First-principles data

| crystal | system | functional | remark | result |
|---|---|---|---|---|
| non-crystalline In–Ga–Zn oxide with [In]:[Ga]:[Zn] = 5:1:6 | In atom (bonded to 6 O; to 5 O without the defect; 3.45 Å from the defect) at interstitial H (charge -1; as a hydroxyl; nearest metals Zn at 2.3 Å, Zn at 2.4 Å, In at 2.7 Å, In at 2.7 Å and In at 3.1 Å) | HSE06 on r²SCAN geometries | such values missed their lab check, which had only other elements; a learned potential made the glass; metals trap two of the electrons, and in HSE06 such forms are almost never as stable as charge +1; includes a lasting rearrangement of the glass | quadrupole coupling C_Q of ¹¹⁵In -349 MHz |
| amorphous In-Ga-Zn oxide (In:Ga:Zn = 1:1:4) | In atom (bonded to 5 O at 2.12 to 2.20 Å), defect-free, quenched sample 1 | r2SCAN | such values missed their lab check, which had only other elements; a learned potential made the glass | quadrupole coupling C_Q of ¹¹⁵In 210 MHz; field-gradient asymmetry η 0.49 |
| amorphous In-Ga-Zn oxide (In:Ga:Zn = 4:2:3) | In atom (bonded to 6 O; 2.21 Å from the defect) at an O vacancy (charge +2; the missing O was bonded to 2 In, 1 Ga and 1 Zn; nearest metals Zn at 2.0 Å, In at 2.2 Å, Ga at 2.3 Å, In at 2.6 Å and Zn at 3.1 Å) | r2SCAN | such values missed their lab check, which had only other elements; a learned potential made the glass | quadrupole coupling C_Q of ¹¹⁵In -261 MHz; field-gradient asymmetry η 0.52 |
| amorphous InGaZnO4 (cooled at 3 K/ps) | In atom (neighbours O at 2.13, 2.14, 2.15, 2.27 and 2.28 Å; H at 1.90 Å; nearest metal Ga at 3.12 Å; 1.9 Å from the defect) at interstitial H (charge -1; as H on metal; nearest metals In at 1.9 Å, Zn at 1.9 Å, Zn at 2.5 Å, In at 3.2 Å and In at 3.3 Å) | LAK on r²SCAN geometries | such values missed their lab check, which had only other elements; a learned potential made the glass; usually not the lowest form at this charge; includes a lasting rearrangement of the glass | quadrupole coupling C_Q of ¹¹⁵In 102 MHz; field-gradient asymmetry η 0.77 |
| non-crystalline In–Ga–Zn oxide with [In]:[Ga]:[Zn] = 3:1:2 | In atom (bonded to 6 O; 3.24 Å from the defect) at interstitial H (charge -1; as H on metal; nearest metals Zn at 1.7 Å, Zn at 1.7 Å, In at 3.0 Å, In at 3.2 Å and Ga at 3.3 Å) | HSE06 on r²SCAN geometries | such values missed their lab check, which had only other elements; a learned potential made the glass; the structure isn't a minimum in HSE06; usually not the lowest form at this charge; includes a lasting rearrangement of the glass | quadrupole coupling C_Q of ¹¹⁵In -112 MHz |
| amorphous In-Ga-Zn oxide (In:Ga:Zn = 4:1:1) | In atom (bonded to 5 O; 3.85 Å from the defect) at interstitial H (charge -1; as H on metal; nearest metals In at 1.9 Å, In at 2.1 Å, In at 2.9 Å, In at 3.0 Å and Zn at 3.4 Å) | HSE06 on r²SCAN geometries | such values missed their lab check, which had only other elements; a learned potential made the glass; usually not the lowest form at this charge | quadrupole coupling C_Q of ¹¹⁵In -149 MHz |
| non-crystalline In–Ga–Zn oxide with [In]:[Ga]:[Zn] = 1:3:6 | In atom (bonded to 6 O at 2.07 to 2.30 Å), defect-free, quenched sample 2 | r²SCAN with semicore states | such values missed their lab check, which had only other elements; a learned potential made the glass | quadrupole coupling C_Q of ¹¹⁵In 273 MHz |
| non-crystalline In–Ga–Zn oxide with [In]:[Ga]:[Zn] = 3:1:1 | In atom (bonded to 5 O; 3.24 Å from the defect) at interstitial H (charge -1; as H on metal; nearest metals In at 1.9 Å, In at 2.1 Å, In at 2.9 Å, In at 3.2 Å and In at 3.7 Å) | LAK on r²SCAN geometries | such values missed their lab check, which had only other elements; a learned potential made the glass; usually not the lowest form at this charge; includes a lasting rearrangement of the glass | quadrupole coupling C_Q of ¹¹⁵In -324 MHz |